DFT results

With rev-vdW-DF2, we obtain for CTe$_3$S (space group Cm, no. 8) a heat of formation of 0.67 eV atom⁻¹. Calculations on Pt$_3$TeSe$_5$ (space group Cm, no. 8) with PBE+D3(BJ) yield an electronic DOS in a window of about ±0.2 eV centered on the Fermi energy of 0.283 states/eV per atom. With HSE, we obtain for ordered Ga$_{0.25}$Al$_{0.75}$P$_{0.5}$As$_{0.5}$ (space group Pm, no. 6) (biaxial ε$_∥$ = +1%, (001) plane) a computed energy band gap of 2.19 eV. Calculations on Ni$_3$Sn$_2$Sb$_2$ (space group Cm, no. 8) (biaxial ε$_∥$ = +1.5%, (001) plane) with MACE-MPA-0 (machine-learned potential) yield a volume of 18.9 A^3/atom. Calculations on FeNiB (space group Fmmm, no. 69) (+1.5% axial strain in the [001] direction) with MACE-MPA-0 (machine-learned potential) yield an energy difference ΔE with respect to the unstrained lattice of 1.872 meV atom⁻¹ and a longitudinal stress in uniaxial tension (+) or compression (−) of 4.342 GPa. Calculations on pyrite-type IrO$_2$ (+2% equibiaxial strain in (111), other strain components zero) with PET-OMat-S (machine-learned potential) yield an energy difference ΔE with respect to the unstrained lattice of 15.40 meV atom⁻¹ and an average in-plane stress (tensile positive) of 12.04 GPa. Calculations on Sn5Ge7 (space group Cm) with GGA-PBEsol yield a volume of 27.5 A^3/atom. With GGA-PBEsol, we obtain for CrN (space group I4/mmm, no. 139) (-1% axial strain in the [001] direction) an avg. transverse strain ε$_T$ of 0.136 %. Calculations on ordered InTe$_{0.125}$Se$_{0.125}$S$_{0.75}$ (space group Cm, no. 8) (biaxial ε$_∥$ = -0.5%, (010) plane) with GGA-PBE yield a volume of 27.6 A^3/atom. Calculations on a 2D form of ordered Mo$_{0.25}$W$_{0.75}$S$_{0.5}$Se$_{1.5}$ (biaxially strained in plane by -3%) with PW91 (remark: doubtful) yield a conduction band minimum below the vacuum level of 3.54 eV. Calculations on CsBiO$_3$ (space group Pm$\bar{3}$m, no. 221) with PET-OMAD-S (machine-learned potential) yield a lowest ω$_{opt}$(Γ) (< 0 if imaginary) of 90.48 1/cm. With GGA-PBEsol, we obtain for ordered Hf$_{0.25}$Zr$_{0.25}$Ti$_{0.5}$Si$_2$ (space group C222, no. 21) an electronic DOS in a window of about ±0.4 eV centered on the Fermi energy of 0.342 states/eV per atom.